First-principles data

* reaction GeHBr(g) + e⁻ → GeBr⁺(g) + H⁻(g) + e⁻: CCSD(T)//ωB97X-D3(BJ) (remark: not checked against measurements) reaction threshold energy from thermochemistry at 0 K 9.36 eV
* silicon carbide in P6_3mc, F substituting for C at the 90° C-core basal Shockley partial, 4H polytype, Burgers vector 1/3⟨1-100⟩, line along ⟨11-20⟩, glide plane (0001), core structure: glide set, with the double-period reconstruction, one defect per 12.3 Å of line: HSE06 on r2SCAN geometries (remark: the same calculation in r2SCAN missed its lab check in Si) defect–dislocation binding energy for q = +1, positive for attraction 3.62 eV, defect–dislocation binding energy for q = -1, positive for attraction 4.27 eV
* bare, unpassivated (-111) surface of the monoclinic polymorph of HfO2, Mo atom (in F5Mo; bonded to 5 F, and to 2 O of the surface) of reacted MoF6 (split into F5Mo (on Hf and O) and F (on Hf)), surface coverage 0.76 nm⁻²: r2SCAN ΔSCF on r2SCAN+rVV10 geometries (remark: its lab check passed, but had no case like this; its calibration, in a metal, may not carry over; other products may be lower; less sure, as electrons probably drifted into a level that the hole pulls down; functionals disagree widely; less sure for a transition metal in a compound) binding energy E_b of the molybdenum 3d5/2 level with respect to the vacuum level of the surface without adsorbates (calibrated to one measured line) 239.73 eV
* bixbyite In2O3 in Ia-3, interstitial Au: r2SCAN meta-GGA (remark: this charge state isn't settled) shortest Au–O bond length, q = +3 2.21 Å
* wurtzite gallium nitride, vacancy–scandium defect pair (V(Ga)–Sc(Ga)), overall spin moment 2 μB when the defect charge is -1, 1 μB when it is -2: r2SCAN + one-dimensional multiphonon theory with HSE06 coupling (remark: from an extrapolated curve; other routes probably dominate; such values missed their lab check badly, and real capture can be far faster) direct nonradiative multiphonon hole capture cross section at T = 300 K, initial charge state -2 1.6e-18 cm²
* gas-phase dissociation HfI(NMe2) → Hf(NMe2) + I: r2SCAN-D4//ωB97X-D3(BJ) (remark: not checked against measurements; includes a large, rough spin-orbit shift) bond dissociation energy (BDE) at 0 K 3.79 eV
* an O vacancy in amorphous InGaZnO4 (cooled at 3 K/ps), 168-atom sample no. 4, Fermi level at the conduction band minimum, against ½O2: HSE06 hybrid DFT (remark: a learned potential made the glass; not checked against measurements) sum of the lowest formation energy and the long-range migration barrier, charge +2 3.90 eV
* splitting of surface-bound AlF into adsorbed aluminum and fluorine atoms on Mo(321): harmonic transition-state theory on r2SCAN+rVV10//rev-vdW-DF2 (remark: the same calculation in rev-vdW-DF2 missed its lab check on barriers) decadic logarithm of the forward rate coefficient in s⁻¹ at 200 °C 7.9, decadic logarithm of the forward rate coefficient in s⁻¹ at 300 °C 8.6, decadic logarithm of the forward rate coefficient in s⁻¹ at 400 °C 9.1, log10(k_rev/s⁻¹) at 300 °C, per site at unit coverages 6.6, log10 of the reaction probability per incident gas molecule at 300 °C 0.0